formula	system	method	remark	result
Si(100)-(2×1), with one H on each dimer atom	surface Si atom (bonded to H and 2 Si, and to Ni of the adsorbate; 0.3 Å above the adsorbate-free surface's top heavy atom) beside the adsorbed product of the step Si-H* + NiCp2 → Si-Ni(C5H5)* + CpH, coverage 0.85 per nm²	PBEsol ΔSCF on r²SCAN+rVV10 geometries	its lab check passed, but had no case like this; the product may have lower forms	binding energy Eb of the silicon 2p3/2 level with respect to the vacuum level of the surface without adsorbates (calibrated to one measured line) 104.29 eV; Si 2p3/2 chemical shift referenced to the substrate's own Si 2p3/2 line 0.30 eV
Si0.5Ge0.5(100), with OH on each dimer's Si and H on its Ge, on alternate sides of the row	surface Si atom (bonded to 2 Si and Ge, and to F of the adsorbate; 2.9 Å below the adsorbate-free surface's top heavy atom) beside reacted ClF3 (split into Cl (on Si) and 3 × F (on Si)), coverage 0.82 per nm²	PBEsol ΔSCF on r²SCAN+rVV10 geometries	one random arrangement of the alloy; other products may be lower	binding energy Eb of the silicon 2p3/2 level with respect to the vacuum level of the surface without adsorbates (calibrated to one measured line) 104.69 eV; Si 2p3/2 chemical shift referenced to the substrate's own Si 2p3/2 line 0.93 eV
adsorbate-free β-Si3N4(0001)	surface Si atom (bonded to 3 N and H; 0.4 Å below the adsorbate-free surface's top heavy atom; one of 2 alike) beside reacted B2H6 (split into B2H5 (on N and Si) and H (on Si)), surface coverage 0.67 nm⁻²	r²SCAN ΔSCF on r²SCAN+rVV10 geometries	its lab check passed, but had no case like this; the surface is metastable, as it has a lower form; other products may be lower	binding energy Eb of the silicon 2p3/2 level with respect to the vacuum level of the surface without adsorbates (calibrated to one measured line) 107.12 eV; Si 2p3/2 chemical shift referenced to the substrate's own Si 2p3/2 line 0.32 eV; Si 2p3/2 CLS in the initial-state approximation, relative to the substrate peak 0.35 eV; final-state term of ΔEB(Si 2p3/2) relative to the substrate peak -0.03 eV
α-cristobalite SiO2(101) slab with single (Q3) silanols at a coverage of 4.9 nm⁻²	Si atom (in a molecule with no bond to the surface; bonded to 3 O and C) of intact adsorbed Si(nPr)(OMe)3, surface coverage 0.61 nm⁻²	PBEsol ΔSCF on r²SCAN+rVV10 geometries	its lab check passed, but had no case like this	binding energy Eb of the silicon 2p3/2 level with respect to the vacuum level of the surface without adsorbates (calibrated to one measured line) 107.95 eV; Si 2p3/2 chemical shift referenced to the substrate's own Si 2p3/2 line -0.45 eV